hydroxylated monoclinic HfO2(-111), with 2.3 terminal OH and 2.3 bridging OH per nm², surface Hf atom (bonded to 6 O, and to Se of the adsorbate; 1.8 Å below the adsorbate-free surface's top heavy atom) beside intact adsorbed H2Se, coverage 0.76 per nm² | HSE06 ΔSCF on r2SCAN+rVV10 geometries (remark: its lab check passed, but had no case like this; its calibration, in a metal, may not carry over; at best metastable, as a reacted form is lower; less sure for a transition metal in a compound) | core-level Hf 4f7/2 binding energy (from the vacuum level of the adsorbate-free surface, calibrated to one measured line) 21.45 eV